DFT results

r2SCAN run on Ta2RhPt in Cmmm, orthorhombic finished: DOS(EF) (with SOC) = 0.63 per eV per atom, E_coh with spin-orbit coupling = 6.96 eV per atom